First-principles data

According to r²SCAN+D3(BJ)+SOC, Ag1 Mg1 Sn2 Sr1 (space group I-4m2) (-3% uniaxial deformation along [001]) has a calculated Eg of 0.0 eV.

At the HSE06 hybrid DFT level, ScMoN3 (space group Cmcm) shows a calculated Eg of 1.2 eV.

At the PBEsol+DMFT level, anti-CdI2-type dititanium oxide (space group P-3m1) (+1% uniaxial deformation along [1-100]) shows a calculated Eg of 0.0 eV.

At the HSE06 hybrid DFT level, Ge2 S1 Te1 (space group Cm) shows a calculated Eg of 0.8 eV.